When Sc4Sn2N (I4/mmm) is calculated with r2SCAN meta-GGA, the computed band gap E_g is 0.00 eV. When Hf2Zr2Al3 (P6/mmm) is calculated with r2SCAN meta-GGA, the net magnetization is 0.00 Bohr magnetons per atom. We ran r2SCAN meta-GGA on a (10-10)-oriented In3MgTm5 surface (P6_3/mcm) (remark: on the Tm side of (10−10), next to Tm) and found that its activation barrier E_a for H2O(ads) dissociation calculated with the r2SCAN functional is 0.24 eV, its E_FS(H2O dissociation, adjacent fragments, r²SCAN) is -3.07 eV and its E_TS for H2O dissociation in r2SCAN is -0.794 eV. We ran DFT-LDA on YAu2Si2 (I4/mmm) and found that its bulk elastic modulus is 139 GPa. We ran HSE06, as a correction to r2SCAN+rVV10 on a (001)-oriented Nb3CuO8 surface (P2_1/c) and found that its HSE06 ionization potential is 7.32 eV and its depth of the HSE06 conduction band edge below the vacuum level at the most stable surface is 5.57 eV. When Hf3Mg5 (P4/mmm) is calculated with r2SCAN+rVV10, the heat of formation is 0.03 eV/atom. In experiments on CaAl2O4 (P21/c), the density is 2.98 g/cm³. When calcium ferrite-type CaAl2O4 (Pnma) is calculated with r2SCAN meta-GGA, the density is 3.99 g/cc, the formation energy with respect to competing phases is 32 meV atom⁻¹ and the cohesive energy per atom is 6.24 eV/atom. When O at an interstitial site in Pd5B (P2_1/c) is calculated with r2SCAN meta-GGA, the binding energy E_b of one inserted O atom is -0.84 eV, the ΔV_rel(O_i) is 14.1 Å^3 and the net spin moment change of the simulation cell after inserting one oxygen atom is 0.00 μ_B. When BiLaO3 (R3c) is calculated with HSE06 hybrid DFT, the computed min. direct gap is 4.48 eV. When a (121)-oriented olivine-type Mg2GeS4 surface is calculated with r2SCAN meta-GGA, the surface energy σ is 0.53 J/m2. When sphalerite (zinc sulfide) is calculated with r2SCAN+rVV10, the net magnetization is 0.00 Bohr magnetons per atom. When a (21-32)-oriented Ni4FeGd surface (P-6m2) is calculated with r2SCAN meta-GGA, the surface energy σ is 2.00 J/m2. When Pt3MnB (Pm-3m) is calculated with r2SCAN meta-GGA, the net magnetization is 0.00 Bohr magnetons per atom. We ran r2SCAN meta-GGA on the (010) surface of VO (Pmmn) and found that its surface energy σ is 1.41 J/m2. When Ta3LiO8 (P2_1/c) is calculated with HSE06 hybrid DFT, the computed band gap E_g is 5.25 eV. We ran r2SCAN meta-GGA on a (120)-oriented perovskite VCdO3 surface (Pnma) and found that its E_ad (intact H2, r2SCAN) is -0.12 eV. When Nb2TiC3 (P-3m1) is calculated with r2SCAN meta-GGA, the net magnetization is 0.00 Bohr magnetons per atom. We ran r2SCAN meta-GGA on Ti6AlSi (P-6m2) and found that its V/N is 16.0 Å³/atom. When Sr3B2S6 (C2/c) is calculated with r2SCAN meta-GGA, the bulk elastic modulus is 39 GPa. When LiTaTeO6 (R3) is calculated with HSE06 hybrid DFT, the computed min. direct gap is 4.68 eV. We ran r2SCAN+rVV10 on a (321)-oriented A15 AuTa3 surface and found that its WF is 4.13 eV. When Pd2Li2H (P4/mmm) is calculated with r2SCAN+rVV10, the heat of formation is -0.37 eV/atom. We ran r2SCAN+rVV10 on Sc3InO2 (Pmmn) and found that its heat of formation is -2.33 eV/atom. We ran r2SCAN meta-GGA on PdCeSb (P6_3/mmc) and found that its V/N is 24.9 Å³/atom.